DFT results

crystal  symmetry  system  method  remark  result
bixbyite yttrium sesquioxide  -  Ge(Y)-Ca(Y) associate, charge 0, on the Y site with 6 O at 2.25 to 2.33 Å, atom: Ca with 6 O at 2.27 to 2.62 Å, part of the defect  r²SCAN ΔSCF  such values missed their lab check, which had only other elements  ΔE_B(Ca 2p) relative to Ca_Y (q = -1) 0.47 eV; initial-state component of the Ca 2p XPS chemical shift, referenced to calcium substituting for yttrium in the -1 charge state 0.51 eV; final-state contribution to the Ca 2p core-level shift relative to Ca on the Y site in charge state -1 -0.04 eV
rhombohedral LaAlO3  R-3c  Ca on La's site next to N on O's site, charge +2, atom: Ca with 1 N at 2.29 Å, 9 O at 2.34 to 2.87 Å and 1 Al at 2.88 Å, part of the defect  HSE06 ΔSCF on r²SCAN geometries  such values missed their lab check, which had only other elements  ΔE_B(Ca 2p) relative to Ca_La (q = -1) -0.58 eV
beta-gallium sesquioxide  C2/m  Ca(Ga)-Al(Ga) associate, charge -1, on the Ga site with 6 O at 1.94 to 2.07 Å, atom: Ca with 6 O at 2.16 to 2.32 Å, part of the defect  r²SCAN ΔSCF  such values missed their lab check, which had only other elements  ΔE_B(Ca 2p) relative to Ca_Ga (q = -1) 0.01 eV; initial-state component of the Ca 2p XPS chemical shift, referenced to calcium substituting for gallium in the -1 charge state 0.01 eV; final-state contribution to the Ca 2p core-level shift relative to Ca on the Ga site in charge state -1 0.00 eV